First-principles data

Q: What does r²SCAN+rVV10//rev-vdW-DF2 give for CH3 adsorbed on Ir(111) precovered with 9.7 O per nm² (1.03 nm² cell) (remark: the same calculation in rev-vdW-DF2 missed its lab check on clean surfaces; the layer rearranges into a higher form than its reference, and a lower one may exist; the search may have missed a lower arrangement of the layer)?
A: The adsorption energy (negative if bound) is -1.89 eV and the change in adsorption energy from the clean surface (positive if weaker) is 0.27 eV.

Task: estimate the r²SCAN+rVV10//rev-vdW-DF2 result for HCHO adsorbed on Mo(110) precovered with 2.3 (Cp) per nm² (1.75 nm² cell) (remark: the same calculation in rev-vdW-DF2 missed its lab check on clean surfaces).
Answer: adsorption energy (negative if bound) -2.66 eV

Task: estimate the RPBE//rev-vdW-DF2 result for NO* on O-precovered Ru(0001), 9.8 O nm⁻² (slab area 1.02 × 10⁻¹⁴ cm² per cell) (remark: the same calculation in rev-vdW-DF2 missed its lab check on clean surfaces).
Answer: adsorption energy (negative if bound) -1.80 eV and change in adsorption energy from the clean surface (positive if weaker) 0.38 eV

Q: What does RPBE//rev-vdW-DF2 give for atomic I adsorbed on Rh(111) precovered with 1.9 (MeCp) per nm² (1.57 nm² cell) (remark: the same calculation in rev-vdW-DF2 missed its lab check on clean surfaces)?
A: The adsorption energy (negative if bound) is -2.61 eV.